Crystal, Symmetry, Functional, Formation enthalpy [eV/atom]
Ba3LaAu4, P4/mmm, r²SCAN, -0.78